Computed values

r2SCAN+rVV10 predicts that As2Na2Sn in Cmc21, No. 36 has a net magnetization of 0.0 Bohr magnetons per atom.
DFT-r2SCAN gives Al3Pd2Pr in P6/mmm, No. 191 (remark: 4f moments left out) a net magnetization of 0.0 Bohr magnetons per atom.
r2SCAN+rVV10 predicts that CaCl4Hg in P2/c, No. 13 has a net magnetization of 0.0 Bohr magnetons per atom.
r2SCAN+D3 predicts that Cl6PtSr in R-3m, No. 166 has a net magnetization of 0.0 Bohr magnetons per atom.
DFT-r2SCAN predicts that BaRh2Ge4S6 in Pbca has a net magnetization of 0.0 Bohr magnetons per atom.
r2SCAN+rVV10 gives cubic K2TeBr6 in Fm-3m a net magnetization of 0.0 Bohr magnetons per atom.
DFT-HSE06 gives Hg4S6Si in Cc, No. 9 a net magnetization of 0.0 Bohr magnetons per atom.
DFT-r2SCAN predicts that BaLiNaZn in P4mm, No. 99 has a net magnetization of 0.0 Bohr magnetons per atom.
DFT-r2SCAN gives AgAs4CdK in I-4m2, No. 119 a net magnetization of 0.0 Bohr magnetons per atom.
DFT-r2SCAN gives InS2Zr in P63/mmc, No. 194 a net magnetization of 0.0 Bohr magnetons per atom.
DFT-r2SCAN predicts that BeF6Hf in C2/c, No. 15 has a net magnetization of 0.0 Bohr magnetons per atom.
DFT-r2SCAN gives Cu4Lu5Y in Cm, No. 8 a net magnetization of 0.1 Bohr magnetons per atom.